First-principles data

| Compound | System | Theory | Remark | C_Q (e²qQ/h) of ⁶⁷Zn [MHz] | Electric-field-gradient (EFG) asymmetry η |
|---|---|---|---|---|---|
| a-GaZnO (Ga:Zn = 1:5) | Zn atom (bonded to 4 O; 2.51 Å from the defect) at an O vacancy holding two H (charge +2; as one H on metal and a hydroxyl; the missing O was bonded to 4 Zn; nearest metals Zn at 2.1 Å, Zn at 2.2 Å, Zn at 2.3 Å, Zn at 2.8 Å and Zn at 3.7 Å) | r2SCAN meta-GGA | such values missed their lab check; a learned potential made the glass | -34.5 | 0.40 |